Calculated properties

defect chalcopyrite CdIn2Se4 (#82); r2SCAN+rVV10; Fröhlich electron–LO-phonon coupling constant α for the conduction band 0.46; large-polaron binding energy Ep (electrons) 10.9 meV; hole Fröhlich coupling constant α 0.94; Fröhlich polaron binding energy for holes 22.6 meV; average LO phonon energy 24 meV; static dielectric constant ε0 in the Fröhlich polaron model 10.1
orthorhombic Ca2SiC2 (#72); r²SCAN; Fröhlich electron–LO-phonon coupling constant α for the conduction band 0.91; large-polaron binding energy Ep (electrons) 42.8 meV; hole Fröhlich coupling constant α 0.92; Fröhlich polaron binding energy for holes 43.0 meV; average LO phonon energy 46 meV; optical dielectric constant entering the Fröhlich polaron model 9.32
orthorhombic GeF2 (#19); r²SCAN; Fröhlich electron–LO-phonon coupling constant α for the conduction band 6.58; hole Fröhlich coupling constant α 8.36; average LO phonon energy 36 meV; optical dielectric constant entering the Fröhlich polaron model 2.89; static dielectric constant ε0 in the Fröhlich polaron model 20.1
Na2CaPbO4 (P2/m); GGA-PBEsol; Fröhlich electron–LO-phonon coupling constant α for the conduction band 1.44; large-polaron binding energy Ep (electrons) 77.3 meV; optical dielectric constant entering the Fröhlich polaron model 4.33; static dielectric constant ε0 in the Fröhlich polaron model 13.8; average LO phonon energy 53 meV